At the r2SCAN+U level, triclinic Al2 B1 Cr1 O6 (P1) shows a ρ_calc of 4.14 g/cm^3 and a decomposition energy (negative if stable) of 55 meV per atom.
According to r²SCAN, tetragonal Al4 Ir1 Pt1 Rh2 (P4/mmm) has a ρ_calc of 10.74 g/cm^3, a decomposition energy (negative if stable) of 45 meV per atom, an atomization energy per atom of 5.83 eV/atom and an electronic density of states at the Fermi level N(EF) of 0.35 per eV per atom.
According to r2SCAN+U, monoclinic Cu1 F7 Fe1 Rb1 (Cm) has a net spin moment of 0.00 Bohr magnetons per atom.
According to r²SCAN, cubic Be4 Mn1 Pt1 (F-43m) has a largest local moment of 3.72 μ_B, a magnetization of 0.00 T, an abs(P(EF)) of 0.0 % and an energetic preference for ferromagnetism over the lowest-lying alternative ordering of -171 meV per magnetic atom.
According to r²SCAN, hexagonal Cu3 La2 Na1 P3 (P6_3/mcm) has a ρ_calc of 5.51 g/cm^3, a decomposition energy (negative if stable) of 50 meV per atom, an atomization energy per atom of 4.33 eV/atom and an electronic density of states at the Fermi level N(EF) of 0.51 per eV per atom.
At the r²SCAN level, orthorhombic Cu1 Mn1 O3 (Imm2) shows a volume per atom of 9.2 Å³/atom.
According to HSE, cubic As1 Cu1 Li2 (F-43m) has a volume per atom of 13.2 Å³/atom.
According to r²SCAN, orthorhombic Ir6 Mn6 Tc1 (Cmcm) has a largest local moment of 3.74 μ_B, a magnetization of 0.00 T, an abs(P(EF)) of 0.0 % and an energetic preference for ferromagnetism over the lowest-lying alternative ordering of -135 meV per magnetic atom.